Simulation summary

Compound	Symmetry	System	Functional	Remark	Result
rhombohedral CdS$_3$TeZn$_3$	R3m	-	N12	-	lowest optical phonon at the zone centre (negative if imaginary) 69.61 cm⁻¹
La2Pd2AlInGa4	Pmm2	-	r2SCAN meta-GGA	-	density of states within about 0.2 eV of the Fermi level 0.434 states/eV per atom; shear modulus (Hill average) 40.16 GPa; Young's modulus (Hill average) 104.5 GPa; Poisson's ratio (Hill average) 0.301; longitudinal speed of sound in a polycrystal 4.401 km/s; transverse speed of sound in a polycrystal 2.350 km/s
hexagonal Ag$_6$CuSb$_2$	P$\bar{6}$2m	-	DFT-LDA	doubtful	density of states within about 0.2 eV of the Fermi level 0.338 states/eV per atom
rhombohedral CNVZr	R3m	+0.5% uniaxial deformation along [0001]	r2SCAN meta-GGA	-	mean transverse strain -0.119 %